DFT results

compound, space group, case, theory, result
IrAg, P-6m2, -, DFT-r2SCAN, DOS within ~0.4 eV of EF 0.975 states/eV per atom
ilmenite LiNbO3, -, "N(O) defect, 1 out of 24", DFT-PBEsol, unit-cell parameter a 5.201 Å; c-axis length 14.21 Å; average distance from the dopant site to its 4 nearest neighbors 2.140 Å; relative change in volume per atom 0.365 %